Simulation summary

## Cr4SbSe8 (R-3m, #166)
r²SCAN results
Cr 3d orbital occupancy per atom: 4.8
normalized first moment of the occupied Cr 3d projected density of states about EF: -2.06 eV
Sb 5s orbital occupancy per atom: 1.9
normalized first moment of the occupied Sb 5s projected density of states about EF: -8.96 eV
Sb 5p orbital occupancy per atom: 2.3
Se 4p orbital occupancy per atom: 4.5

## PtRh2W (Amm2, #38)
r²SCAN results
W 5d orbital occupancy per atom: 4.7
normalized first moment of the occupied W 5d projected density of states about EF: -3.76 eV
Rh 4d orbital occupancy per atom: 8.2
normalized first moment of the occupied Rh 4d projected density of states about EF: -3.35 eV
Pt 5d orbital occupancy per atom: 8.8
normalized first moment of the occupied Pt 5d projected density of states about EF: -4.57 eV

## K2AgBaBr5 (Cmc21)
r2SCAN+rVV10 results
K 3p orbital occupancy per atom: 6.0
K 3p-band center vs. VBM (occupied states): -12.68 eV
Ag 4d orbital occupancy per atom: 9.9
Ag 4d-band center vs. VBM (occupied states): -2.06 eV
Ba 5p orbital occupancy per atom: 6.0
Ba 5p-band center vs. VBM (occupied states): -11.89 eV

## α-AlNaO2
r²SCAN results
Al 3p orbital occupancy per atom: 0.7
Al 3p-band center vs. VBM (occupied states): -3.11 eV
O 2p orbital occupancy per atom: 5.2
O 2p-band center vs. VBM (occupied states): -1.92 eV

## Sr3Pd2Ga9 (Immm)
r²SCAN results
Pd 4d orbital occupancy per atom: 9.3
normalized first moment of the occupied Pd 4d projected density of states about EF: -3.24 eV
Ga 4s orbital occupancy per atom: 1.2
normalized first moment of the occupied Ga 4s projected density of states about EF: -6.41 eV
Ga 4p orbital occupancy per atom: 2.3
normalized first moment of the occupied Ga 4p projected density of states about EF: -2.91 eV

## PdBaGeSi2 (I4mm, #107)
r²SCAN results
Ge 4p orbital occupancy per atom: 3.0
normalized first moment of the occupied Ge 4p projected density of states about EF: -3.29 eV
Si 3p orbital occupancy per atom: 2.8
normalized first moment of the occupied Si 3p projected density of states about EF: -3.33 eV

## NaCl-type ZnSe
r²SCAN results
Zn 3d orbital occupancy per atom: 10
normalized first moment of the occupied Zn 3d projected density of states about EF: -6.80 eV
Se 4p orbital occupancy per atom: 5.2
normalized first moment of the occupied Se 4p projected density of states about EF: -2.66 eV

## ZnCo8Nb3 (R3m, #160)
r²SCAN results
Nb 4d orbital occupancy per atom: 4.4
normalized first moment of the occupied Nb 4d projected density of states about EF: -2.53 eV
Co 3d orbital occupancy per atom: 7.8
normalized first moment of the occupied Co 3d projected density of states about EF: -2.76 eV
Zn 3d orbital occupancy per atom: 9.9
normalized first moment of the occupied Zn 3d projected density of states about EF: -7.46 eV

## SrSbO2Br (Cmcm, #63)
r²SCAN results
Br 4p orbital occupancy per atom: 5.7
Br 4p-band center vs. VBM (occupied states): -2.39 eV

## MgNi2SbO6 (R3)
r2SCAN+U results
O 2p orbital occupancy per atom: 5.1
normalized first moment of the occupied O 2p projected density of states about EF: -3.40 eV

## InNi4Mn (F-43m, #216)
r²SCAN results
Mn 3d orbital occupancy per atom: 5.6
normalized first moment of the occupied Mn 3d projected density of states about EF: -3.07 eV
Ni 3d orbital occupancy per atom: 8.9
normalized first moment of the occupied Ni 3d projected density of states about EF: -2.04 eV
In 5s orbital occupancy per atom: 1.3
normalized first moment of the occupied In 5s projected density of states about EF: -7.03 eV

## BaCu2Se2 (Fddd)
r²SCAN results
Ba 5p orbital occupancy per atom: 6.0
Ba 5p-band center vs. VBM (occupied states): -13.99 eV
Cu 3d orbital occupancy per atom: 9.8
Cu 3d-band center vs. VBM (occupied states): -2.25 eV
Se 4p orbital occupancy per atom: 5.2
Se 4p-band center vs. VBM (occupied states): -3.69 eV

## NiRh3Al4 (P4/mmm)
r²SCAN results
Ni 3d orbital occupancy per atom: 8.9
normalized first moment of the occupied Ni 3d projected density of states about EF: -2.50 eV
Rh 4d orbital occupancy per atom: 8.5
normalized first moment of the occupied Rh 4d projected density of states about EF: -3.57 eV
Al 3p orbital occupancy per atom: 2.1
normalized first moment of the occupied Al 3p projected density of states about EF: -4.77 eV

## ScY2P3 (P-3m1, #164)
r²SCAN results
Y 4d orbital occupancy per atom: 2.0
Sc 3d orbital occupancy per atom: 1.7
P 3p orbital occupancy per atom: 4.0
normalized first moment of the occupied P 3p projected density of states about EF: -2.31 eV

## ZnBiRbS3 (P21/m, #11)
r2SCAN+rVV10 results
Rb 4p orbital occupancy per atom: 6.0
Rb 4p-band center vs. VBM (occupied states): -10.18 eV
Bi 6s orbital occupancy per atom: 2.0
Bi 6s-band center vs. VBM (occupied states): -9.55 eV
Bi 6p orbital occupancy per atom: 2.2
Zn 3d orbital occupancy per atom: 10

## RhSmGe (Pnma, #62)
r²SCAN results
Ge 4p orbital occupancy per atom: 2.8
normalized first moment of the occupied Ge 4p projected density of states about EF: -3.03 eV

## KTl2RuBr8 (P2/m)
r2SCAN+rVV10 results
K 3p orbital occupancy per atom: 6.0
normalized first moment of the occupied K 3p projected density of states about EF: -13.27 eV
Tl 6s orbital occupancy per atom: 1.6
normalized first moment of the occupied Tl 6s projected density of states about EF: -5.19 eV
Tl 6p orbital occupancy per atom: 1.2
Ru 4d orbital occupancy per atom: 6.9

## SrCa4Te5 (I4/mmm)
r2SCAN+rVV10 results
Te 5s orbital occupancy per atom: 1.8
Te 5s-band center vs. VBM (occupied states): -10.01 eV
Te 5p orbital occupancy per atom: 5.4
Te 5p-band center vs. VBM (occupied states): -1.58 eV

## ZnMn2Cr (P4/mmm, #123)
r²SCAN results
Cr 3d orbital occupancy per atom: 5.1
normalized first moment of the occupied Cr 3d projected density of states about EF: -2.75 eV
Mn 3d orbital occupancy per atom: 5.6
normalized first moment of the occupied Mn 3d projected density of states about EF: -3.32 eV
Zn 3d orbital occupancy per atom: 9.9
normalized first moment of the occupied Zn 3d projected density of states about EF: -7.60 eV

## Ga3La2Ge4 (Cmce, #64)
r²SCAN results
La 5d orbital occupancy per atom: 2.1
normalized first moment of the occupied La 5d projected density of states about EF: -3.14 eV
La 4f orbital occupancy per atom: 0.2
normalized first moment of the occupied La 4f projected density of states about EF: -1.63 eV
Ga 4s orbital occupancy per atom: 1.1
normalized first moment of the occupied Ga 4s projected density of states about EF: -6.65 eV

## Zr2TiNi2Pd2As4 (Pm)
r²SCAN results
Zr 4d orbital occupancy per atom: 3.1
normalized first moment of the occupied Zr 4d projected density of states about EF: -3.01 eV
Ti 3d orbital occupancy per atom: 2.9
normalized first moment of the occupied Ti 3d projected density of states about EF: -2.16 eV
Ni 3d orbital occupancy per atom: 8.9
normalized first moment of the occupied Ni 3d projected density of states about EF: -2.21 eV

## InNi2Ti2 (P4/mbm, #127)
r²SCAN results
Ti 3d orbital occupancy per atom: 2.9
normalized first moment of the occupied Ti 3d projected density of states about EF: -2.11 eV
Ni 3d orbital occupancy per atom: 8.8
normalized first moment of the occupied Ni 3d projected density of states about EF: -2.42 eV
In 5s orbital occupancy per atom: 1.2
normalized first moment of the occupied In 5s projected density of states about EF: -6.59 eV

## Y2Ga4Al3 (Cmce)
r²SCAN results
Al 3p orbital occupancy per atom: 2.1
normalized first moment of the occupied Al 3p projected density of states about EF: -4.02 eV

## Mg2Y3Sb3O14 (R-3m, #166)
r²SCAN results
O 2p orbital occupancy per atom: 5.1
O 2p-band center vs. VBM (occupied states): -1.97 eV